| Crystal | Symmetry | Functional | Remark | Result |
|---|---|---|---|---|
| intermetallic TiCu3Al | Cmcm, No. 63 | r²SCAN | metallic, and in good metals electrons carry most of the heat | bulk over shear modulus 2.39; longitudinal sound speed 5.89 km/s; transverse sound speed 3.05 km/s; mean sound speed 3.42 km/s; Debye temperature 433 K; minimum lattice thermal conductivity 1.2 W/(m K) |
| intermetallic CuAgGa2 | R3m, No. 160 | r²SCAN | - | resistivity times mean free path along worst axis 10.3 ×10⁻¹⁶ Ω m² |
| SrYCuSe3 | Pnma | r²SCAN | - | r2SCAN gap without the coupling 1.35 eV |
| intermetallic Cs2Au2Cd3 | C2/m, No. 12 | r²SCAN | - | mean Bader charge (Cs) 0.68 e; mean Bader charge (Au) -0.81 e; mean Bader charge (Cd) 0.09 e |